DFT results

formula & system & method & remark & NQCC C_Q for ¹⁷O [MHz] \\
\hline
a-InGaZnO$_4$ obtained at a quenching rate of 270 K ps⁻¹ & O atom (bonded to 3 In and 1 Ga at 1.95 to 2.29 Å), undefected host, quenched structure no. 3 & HSE06 on r2SCAN geometries & such values missed their lab check; a learned potential made the glass & -2.57 \\